- Si (silicon) in P6_3/mmc, No. 194, (10-10) surface, hexagonal-diamond structure, 19.9 Å slab, relaxed in the 1×1 cell, cut between atomic planes 2.21 Å apart: r2SCAN (remark: on a k-mesh that may miss the band edges) calculated slab bandgap with surface states 0.13 eV
- Ge(100)-(2×1), with one OH and one H on each dimer, and every OH on the same side of the row, recoil ejection of GeH from the surface, kick along the outward normal to the group GeH as a whole, which has 3 Ge-Ge bonds to the surface and whose Ge lies 2.12 Å below the highest atom, 1.28 nm² cell at 0 K: r2SCAN (remark: on a coarse k-mesh that may miss the band edges) calculated band gap Eg of the slab prior to recoil 1.43 eV
- fluorinated bixbyite-phase In2O3 (111) surface with 3.4 bridging F per nm², recoil ejection of O from the surface, kick 25° from the outward normal at a random open azimuth to the O atom, which has 3 O-In bonds to the surface and lies 0.63 Å below the highest atom, 1.78 nm² cell at 0 K: r2SCAN (remark: on a coarse k-mesh that may miss the band edges) calculated band gap Eg of the slab prior to recoil 1.75 eV
- (-111) surface of monoclinic HfO2, originally clean, then Cl-substituted (O replaced by 2 Cl, 3.1 per nm²), recoil ejection of Hf from the surface, kick along the outward normal to the Hf atom, which has 4 Hf-O and 2 Hf-Cl bonds to the surface and lies 2.33 Å below the highest atom, 1.31 nm² cell at 0 K: r2SCAN (remark: on a coarse k-mesh that may miss the band edges) calculated band gap Eg of the slab prior to recoil 3.95 eV